Calculated properties

formula; symmetry; functional; shear modulus [GPa]; Young's modulus [GPa]
KCu2TaS4; Ama2; r²SCAN; 11; 28
Ca2HgAl; Fm-3m; r²SCAN; 21; 54
Ba₄CrGeS₈; Pmc2₁, orthorhombic; r²SCAN; 15; 40
tetragonal thallium indium telluride; -; r²SCAN; 13; 33
sodium cuprate(III) (NaCuO₂); Pnnm, orthorhombic; r²SCAN+U; 39; 99
KNi₄Sc₁₆Ge₄Te₁₆; P6̄m2, hexagonal; r²SCAN+rVV10; 18; 46
Ba2Sn3O8; C2/m; r²SCAN; 37; 100
Cs2Ga2O(BO3)2; P21/c; r²SCAN; 17; 44
sodium scandium hafnium nitride NaSc₇Hf₂N₁₀; R3m, rhombohedral; LDA; 115; 289
Rb₃TeF; Pm3̄m, cubic; r²SCAN+rVV10; 14; 35
LiBaSrBiSe; P4/nmm, tetragonal; r²SCAN; 23; 56
thorium hafnium oxide ThHfO₄; P2/c, monoclinic; r²SCAN; 79; 207